First-principles data

GaPd2Mg (Cmcm, orthorhombic) by PET-OMat-S (machine-learned potential) (remark: without LO-TO splitting) => maximum zone-center phonon frequency (no LO-TO splitting) 289 cm-1
ordered Sn0.1Ge0.1Si0.8 (R3m, rhombohedral) by r²SCAN (remark: without LO-TO splitting) => maximum zone-center phonon frequency (no LO-TO splitting) 501 cm-1